Calculations on an N atom (in C4H13N2OZr; bonded to 2 C and Zr, and to Ga of the surface) of the adsorbed product of the step O-Zr(NMe2)3* + H2O → O-Zr(NMe2)2(OH)* + HNMe2 (earlier: Zr(NMe2)4 binds at O-H and loses NMe2 as HNMe2) on amorphous InGaZnO4 with 6.9 OH per nm² (coverage 0.86 per nm²) with HSE06 ΔSCF on r²SCAN+rVV10 geometries (remark: not checked against measurements; one small patch, and a learned potential made the glass; the surface is metastable, as it has a lower form; the product may have lower forms) yield a N 1s CLS (reference: N coordinated to 2 C and 1 Zr in a free Zr(NMe2)4 molecule) of 0.79 eV. With harmonic transition-state theory on optB88-vdW//rev-vdW-DF2, we obtain for cyclo[CH(SiI)CHCHCHCH]* dissociating to (Cp)* + SiI* on the nickel/silicon-terminated NiSi(010) surface (axes b < a < c) (remark: the same calculation in rev-vdW-DF2 missed its lab check on barriers) a base-10 logarithm of the forward reaction rate constant in s⁻¹ at 200 °C of 6.9, a base-10 logarithm of the forward reaction rate constant in s⁻¹ at 300 °C of 8.1, a base-10 logarithm of the forward reaction rate constant in s⁻¹ at 400 °C of 9.0 and a 300 °C reverse rate constant per site at unit coverages, log10(k/s⁻¹) of 6.2. Calculations on W(NtBu)2(NMe2)2 adsorbed on Si(100)-(2×1), with one NH2 and one H on each dimer, and every NH2 on the same side of the row (non-dissociative adsorption, θ = 0.42 nm⁻²) with r²SCAN+rVV10 yield a minimum nonbonded W(ads)···H(surf) distance of 3.10 Å. Calculations on the band of the Hf-O stretch of OH bonded to Hf (mixed with the bend of OH bonded to Hf; the lower in wavenumber of 2 such; 2 modes per cell) at the reacting site before the step Hf-O-H* + HfCl4 → Hf-O-HfCl3* + HCl (earlier: HfCl4 binds at O-H and loses Cl as HCl, then H2O replaces the grafted group's Cl with OH, releasing HCl (three times)) on alpha-cristobalite SiO$_{2}$ (101) surface carrying 4.9 × 10¹⁴ single silanols/cm² (slab model with a cell area of 1.6 nm²) with r²SCAN+rVV10 (remark: such values missed their lab check in r2SCAN+rVV10) yield an ω$_{harm}$ (intensity-weighted mean) of 546 cm^-1 and an ω$_{harm}$ (D in place of H) of 497 cm^-1.